Simulation summary

Crystal, Symmetry, Case, Theory, Remark, Result
SrCu2SiS4, I-42m, -, AK13, doubtful, orientationally averaged effective hole mass (harmonic average) 0.996 m_e
K2MgGeO4, I-4, -, BEEF-vdW, -, orientationally averaged effective hole mass (harmonic average) 4.147 m_e
Al4N3P, Cm, -, PBEsol+D3(BJ), doubtful: the gap is so narrow that the bands may be inverted, orientationally averaged effective hole mass (harmonic average) 0.384 m_e
InSbGeSe4, R3m, -, rVV10, -, orientationally averaged effective hole mass (harmonic average) 0.389 m_e
Rb2LiOCl, P4/mmm, -, LDA, doubtful, orientationally averaged effective hole mass (harmonic average) 1.370 m_e
Ba3SrHf2S8, C2, -, r²SCAN, doubtful, orientationally averaged effective hole mass (harmonic average) 1.859 m_e
BaSr4N2S2, C2/m, -, HSE06, -, orientationally averaged effective hole mass (harmonic average) 1.802 m_e; modulus of rigidity (Hill average) 25.01 GPa; Young's modulus E in the Hill approximation 64.32 GPa; maximum zone-centre phonon frequency ω_max of the modelled cell 382.1 cm^-1; mixing energy relative to Sr5N2S2 and Ba5N2S2 in the C2/m structure 6.419 meV/atom; Poisson's ratio (Voigt–Reuss–Hill average) 0.286
CsRb2Au3Bi2, R-3m, -, LDA, doubtful, orientationally averaged effective hole mass (harmonic average) 0.347 m_e
Ag2ZnZrTe4, I-4, -, PBEsol, -, orientationally averaged effective hole mass (harmonic average) 0.453 m_e; modulus of rigidity (Hill average) 8.55 GPa; Young's modulus E in the Hill approximation 24.21 GPa; elastic stiffness c11 55.63 GPa; elastic stiffness c12 43.63 GPa
Sn2Si5Ge, Pm, -, HSE06, -, orientationally averaged effective hole mass (harmonic average) 0.158 m_e; modulus of rigidity (Hill average) 51.91 GPa; Young's modulus E in the Hill approximation 126.6 GPa; maximum zone-centre phonon frequency ω_max of the modelled cell 468.9 cm^-1; mixing energy relative to SnGe3 and SnSi3 in the R3m structure 8.699 meV/atom; Poisson's ratio (Voigt–Reuss–Hill average) 0.219
Al5PSb4, R3m, -, r²SCAN+SOC, -, orientationally averaged effective hole mass (harmonic average) 0.206 m_e
Li2HgSiSe4, I-42m, -, r²SCAN+D3(BJ)-ATM, -, orientationally averaged effective hole mass (harmonic average) 1.335 m_e
Lu2S2Te, Immm, -, r²SCAN, -, orientationally averaged effective hole mass (harmonic average) 0.333 m_e
NaKO, R3m, -, PBEsol, doubtful, orientationally averaged effective hole mass (harmonic average) 4.295 m_e
In2Te5(I), -, -, r²SCAN+D3(BJ), doubtful, orientationally averaged effective hole mass (harmonic average) 0.388 m_e
Ca2ThTe2S2, Cmmm, -, r²SCAN+D3(BJ)-ATM, -, orientationally averaged effective hole mass (harmonic average) 0.395 m_e; maximum zone-centre phonon frequency ω_max of the modelled cell 256.0 cm^-1; mixing energy relative to Ca2ThTe4 and Ca2ThS4 in the Cmmm structure 42.37 meV/atom
MgH4O2I2, C2/m, -, PBEsol, -, orientationally averaged effective hole mass (harmonic average) 0.938 m_e
SrMg2AsP, P3m1, 1 + 1 superlattice, PBEsol+D3, -, orientationally averaged effective hole mass (harmonic average) 0.281 m_e
YSc2GaN4, Pm, -, r²SCAN+SOC, -, orientationally averaged effective hole mass (harmonic average) 0.650 m_e
KBaSb, F-43m, -, PBEsol, doubtful, orientationally averaged effective hole mass (harmonic average) 1.048 m_e
CoNiVSi3, I212121, -, r²SCAN+rVV10, doubtful: the gap is so narrow that the bands may be inverted, orientationally averaged effective hole mass (harmonic average) 0.413 m_e
Cu2CdGeS3Se, Cm, -, PBEsol, doubtful: the gap is so narrow that the bands may be inverted, orientationally averaged effective hole mass (harmonic average) 0.593 m_e
CaPbSSe, R3m, -, WC, -, orientationally averaged effective hole mass (harmonic average) 0.294 m_e
Hf2TiS3Se3, R3, -, rVV10, doubtful: the gap is so narrow that the bands may be inverted, orientationally averaged effective hole mass (harmonic average) 0.242 m_e
Fr2LuInI6, Fm-3m, -, r²SCAN, -, orientationally averaged effective hole mass (harmonic average) 0.517 m_e
BSeF, P3m1, -, r²SCAN+rVV10, doubtful, orientationally averaged effective hole mass (harmonic average) 0.329 m_e
AlIn3AsSb3, Cm, -, r²SCAN, -, orientationally averaged effective hole mass (harmonic average) 0.078 m_e; maximum zone-centre phonon frequency ω_max of the modelled cell 319.5 cm^-1; mixing energy relative to In4AsSb3 and Al4AsSb3 in the I-42m structure 2.590 meV/atom
KCdSb, P63/mmc, -, rSCAN, -, orientationally averaged effective hole mass (harmonic average) 0.073 m_e
AgCuAlGaTe4, I-4, -, SCAN, -, orientationally averaged effective hole mass (harmonic average) 0.135 m_e
NaLi2H3I2ClBr3, P1, -, r²SCAN, doubtful, orientationally averaged effective hole mass (harmonic average) 3.141 m_e
MgSnCl6, R-3, -, r²SCAN, -, orientationally averaged effective hole mass (harmonic average) 1.095 m_e; modulus of rigidity (Hill average) 20.71 GPa; Young's modulus E in the Hill approximation 50.20 GPa; elastic stiffness c11 49.44 GPa; elastic stiffness c12 9.48 GPa
GaAsS4, I-4, -, mBJ, doubtful, orientationally averaged effective hole mass (harmonic average) 1.247 m_e